Relaxed structures from a DFT study of As on Ge's site next to N on O's site in GeO2 (P42/mnm)

They can include metastable forms, forms that only their symmetry keeps from distorting, and reference structures, such as a clean host or a free molecule. Many lattices were held, and may come from another functional. Learned potentials proposed many of the starting structures, and made any amorphous part.

A supercell with the defect (1 As, 47 Ge, 1 N and 95 O atoms, charge +1, net moment 1 μB), relaxed in HSE06:
144
Lattice="0 8.8233 8.6103 8.8233 0 -8.6103 0 8.8233 -8.6103" pbc="T T T"
O 7.473 7.477 -14.354
Ge 8.814 8.834 -14.319
O 7.969 5.265 -12.914
Ge 6.617 6.616 -12.906
O 5.266 7.969 -12.916
O 7.966 9.681 -12.911
O 7.471 7.472 -11.478
Ge 4.412 8.826 -11.481
O 5.761 10.179 -11.48
O 7.468 11.885 -11.481
Ge 8.82 13.234 -11.481
O 7.972 5.263 -10.047
Ge 6.617 6.619 -10.044
O 5.265 7.974 -10.048
O 3.547 9.676 -10.043
O 7.969 9.677 -10.043
Ge 6.619 11.028 -10.046
O 5.263 12.384 -10.041
O 7.97 14.099 -10.043
O 7.462 3.068 -8.616
O 5.761 5.762 -8.611
O 3.072 7.462 -8.62
O 7.469 7.47 -8.61
Ge 4.417 8.826 -8.612
O 1.318 10.138 -8.607
O 5.76 10.179 -8.61
O 7.468 11.886 -8.61
Ge 8.821 13.229 -8.612
O 7.508 16.328 -8.607
O 7.962 0.861 -7.224
Ge 6.593 2.23 -7.183
O 5.261 3.562 -7.175
O 3.567 5.256 -7.174
O 7.971 5.262 -7.175
Ge 2.249 6.574 -7.181
Ge 6.618 6.617 -7.177
N 0.857 7.967 -7.204
O 5.262 7.972 -7.175
O 3.54 9.671 -7.178
O 7.969 9.678 -7.177
Ge 2.211 11.042 -7.16
Ge 6.618 11.028 -7.176
O 5.263 12.384 -7.18
O 7.976 14.106 -7.178
Ge 6.604 15.436 -7.16
O 5.773 1.348 -5.747
O 3.061 3.061 -5.743
O 7.475 3.05 -5.747
Ge 4.415 4.408 -5.73
O 1.353 5.764 -5.74
O 5.763 5.763 -5.743
O 3.06 7.47 -5.74
O 7.471 7.472 -5.743
Ge 4.412 8.824 -5.739
O 1.346 10.174 -5.744
O 5.76 10.179 -5.741
O 3.06 11.883 -5.734
O 7.468 11.886 -5.741
Ge 4.412 13.235 -5.741
Ge 8.822 13.234 -5.739
O 5.764 14.586 -5.734
O 3.557 0.854 -4.306
Ge 6.614 2.21 -4.306
O 5.266 3.557 -4.303
O 3.559 5.264 -4.303
O 7.969 5.266 -4.306
Ge 2.205 6.618 -4.302
Ge 6.618 6.619 -4.313
O 0.853 7.971 -4.29
O 5.269 7.972 -4.304
O 3.558 9.677 -4.304
O 7.969 9.677 -4.306
Ge 2.208 11.029 -4.295
Ge 6.616 11.03 -4.305
O 0.854 12.381 -4.305
O 5.266 12.381 -4.305
O 3.557 14.09 -4.307
O 3.058 3.058 -2.875
Ge 0.004 4.411 -2.869
Ge 4.411 4.413 -2.868
O 1.357 5.759 -2.867
O 5.766 5.765 -2.875
O 3.064 7.467 -2.867
O 7.478 7.479 -2.87
Ge 0.003 8.821 -2.858
Ge 4.412 8.82 -2.869
O 1.351 10.176 -2.868
O 5.776 10.17 -2.862
O 3.061 11.884 -2.868
O 7.477 11.87 -2.862
Ge 4.409 13.237 -2.879
O 1.345 14.6 -2.865
O 5.762 14.586 -2.868
O 3.047 16.301 -2.865
Ge 2.21 2.208 -1.451
Ge 6.616 6.613 -1.451
O 0.853 3.545 -1.431
O 3.561 5.262 -1.429
Ge 2.206 6.618 -1.433
O 0.855 7.968 -1.429
O 5.278 7.971 -1.431
O 3.56 9.674 -1.437
O 7.98 9.667 -1.4
Ge 2.205 11.029 -1.433
Ge 6.584 11.062 -1.431
O 0.849 12.381 -1.438
O 5.259 12.388 -1.44
O 3.563 14.084 -1.439
Ge 2.23 15.416 -1.435
O 0.834 16.813 -1.413
O 3.039 3.038 0
Ge 0.001 4.417 -0.001
Ge 4.412 4.411 0
O 1.355 5.76 0.001
O 5.785 5.784 -0.001
O 3.063 7.468 0.001
Ge 0 8.823 0.001
Ge 4.406 8.822 -0.001
As 8.81 8.837 -0.017
O 1.353 10.177 0.001
O 5.755 10.184 -0.005
O 3.062 11.885 -0.001
Ge 4.414 13.233 -0.003
O 1.361 14.575 -0.01
O 0.852 3.548 1.431
O 3.562 5.262 1.43
Ge 2.205 6.618 1.435
O 0.854 7.969 1.434
O 5.275 7.972 1.431
O 3.561 9.676 1.435
Ge 2.206 11.029 1.433
O 0.852 12.385 1.435
Ge 0.001 4.412 2.87
O 1.355 5.76 2.869
O 3.063 7.468 2.869
Ge 0 8.824 2.862
Ge 4.411 8.823 2.87
O 1.351 10.175 2.868
Ge 2.207 6.616 4.303
O 0.855 7.968 4.3
Ge 2.205 11.029 4.298
O 0.851 12.378 4.306
Ge 0.004 8.819 5.715
O 1.344 10.169 5.741
